Computed values

Compound, Space group, Theory, Remark, Energy relative to the Pm order with 56% unlike pairs [meV/atom]
Ga2PAs, Pmm2, DFT-PBE, doubtful: it includes the strain energy of another functional's geometry, 2.039
Zn2SeTe, Pm, PET-OMat-S (machine-learned potential), -, 4.069